Calculated properties

Compound, Symmetry, Case, Theory, Calculated minimum direct band gap [eV]
In2S2Se, #15, -, HSE06, 1.101
TiWO5, #8, -, MS0, 2.406
SrTeF6, #12, -, PBEsol, 4.396
Ba2TaN3, #15, "(001) surface plane, 13.2 Å thick", HSE06, 2.830